We ran SevenNet-0 (machine-learned potential) on WIr7 [Fm-3m] and found that its aggregate compressional wave velocity VP is 4.581 km s⁻¹, its polycrystalline shear wave velocity is 2.106 km s⁻¹ and its Debye temperature derived from elastic moduli is 288.0 K.